r²SCAN gives CdZnGe2P4 (I-4) a net magnetic moment μ of 0.00 μB/atom.

r2SCAN+rVV10 gives BaPbTe2 (I41/amd) a net magnetic moment μ of 0.00 μB/atom.

r2SCAN+rVV10 predicts that Bi4Mg3Te9 (C2/m) has a net magnetic moment μ of 0.00 μB/atom.

r²SCAN gives Th2CSb (R-3m) a net magnetic moment μ of 0.00 μB/atom.

r2SCAN+rVV10 predicts that Lu5GaTe4 (C2/m) has a net magnetic moment μ of 0.00 μB/atom.

r²SCAN predicts that Ni4Zn3Sn (C2/m) has a net magnetic moment μ of 0.00 μB/atom.

r2SCAN+rVV10 gives Ag2(AsF6)F (Fd-3m) a net magnetic moment μ of 0.00 μB/atom.

r²SCAN gives Zr13N15 (P-1) a net magnetic moment μ of 0.00 μB/atom.

r²SCAN gives Ac3ThRh4 (Pmm2) a net magnetic moment μ of 0.00 μB/atom.

r2SCAN+rVV10 predicts that Sb4Se3 (R-3m) has a net magnetic moment μ of 0.00 μB/atom.

r2SCAN+rVV10 predicts that Ni23Ge6Se4 (Cm) has a net magnetic moment μ of 0.00 μB/atom.

r²SCAN gives Ni29Al5P5 (P4mm) (remark: the magnetic order is undecided) a net magnetic moment μ of 0.10 μB/atom.

HSE06 gives NaBiNiTeO6 (Pc) a net magnetic moment μ of 0.00 μB/atom.

r²SCAN predicts that LiGaSi2O6 (C2/c) has a net magnetic moment μ of 0.00 μB/atom.

r²SCAN gives Sc24Mg8B32F3 (P3m1) (remark: the magnetic order is undecided) a net magnetic moment μ of 0.05 μB/atom.

r²SCAN predicts that TiVCo2SnBi (P-4m2) has a net magnetic moment μ of 0.00 μB/atom.

r²SCAN predicts that BaLaPt2Si6 (P4mm) has a net magnetic moment μ of 0.00 μB/atom.

r2SCAN+rVV10 predicts that TlTiSbO6 (P312) has a net magnetic moment μ of 0.00 μB/atom.

optB86b-vdW predicts that 4Hb-TaS2 (P63/mmc) has a net magnetic moment μ of 0.00 μB/atom.

r²SCAN predicts that BeAl2SiO6 (Cmce) has a net magnetic moment μ of 0.00 μB/atom.

r²SCAN gives AcGaThN2 (P21/m) a net magnetic moment μ of 0.00 μB/atom.

r²SCAN gives RhCu3H (Imma) a net magnetic moment μ of 0.00 μB/atom.

HSE06 predicts that Cd3ZnO4 (Pmn21) has a net magnetic moment μ of 0.00 μB/atom.

r²SCAN gives CaOsSi2 (Cmcm) a net magnetic moment μ of 0.00 μB/atom.

r2SCAN+rVV10 predicts that Ca2MgCdS4 (P4/mmm) has a net magnetic moment μ of 0.00 μB/atom.

r²SCAN gives HfZrOs4Si2 (P4/mmm) a net magnetic moment μ of 0.00 μB/atom.

r2SCAN+rVV10 predicts that La4Sb2O (I4/mmm) has a net magnetic moment μ of 0.00 μB/atom.

r2SCAN+rVV10 predicts that LiCuCdSiSe4 (P21/c) has a net magnetic moment μ of 0.00 μB/atom.

r2SCAN+rVV10 predicts that K8H3O (R-3m) has a net magnetic moment μ of 0.00 μB/atom.

r²SCAN predicts that RbZr2N3 (P-3m1) has a net magnetic moment μ of 0.00 μB/atom.

r²SCAN predicts that SrY3GaS3 (Pm-3m) has a net magnetic moment μ of 0.00 μB/atom.

r2SCAN+rVV10 predicts that Ba3O2 (I41md) has a net magnetic moment μ of 0.00 μB/atom.